First-principles data

r²SCAN predicts that Sr2La2CoFeO8 in Amm2 has a calculated bandgap energy of 1.59 eV.
evGW0 gives AuAlS2 in I-42d a calculated bandgap energy of 2.23 eV.
HSE06 gives WAl15Bi8As8 in C2 a calculated bandgap energy of 0.47 eV.
HSE06 predicts that CdGa2SnN4 in I-42m has a calculated bandgap energy of 1.37 eV.
HSE06 predicts that BaZr(BO3)2 in R-3c has a calculated bandgap energy of 6.04 eV.
r2SCAN+U gives Hf2GeO6 in C2/m a calculated bandgap energy of 3.27 eV.
r²SCAN predicts that Na2Mg(CO3)2 in R-3 has a calculated bandgap energy of 5.28 eV.
HSE06 gives ordered Mg0.75Hg0.25Te in P-43m a calculated bandgap energy of 1.97 eV.
HSE06 predicts that Sr9Sn3O2 in P-3m1 has a calculated bandgap energy of 0.34 eV.
HSE06 predicts that SrGeN2 in P2_1/c has a calculated bandgap energy of 4.02 eV.
DD-r2SCANH with spin-orbit coupling predicts that RbCuPdSe5 in P2_1/m has a calculated bandgap energy of 1.78 eV.
HSE06 predicts that MgBe2Te3 in Cc has a calculated bandgap energy of 2.75 eV.